AM05 run on Al4GaP4As in R3m, rhombohedral, (11-20) slab, 7.8 Å film finished: CBM depth below vacuum = 4.08 eV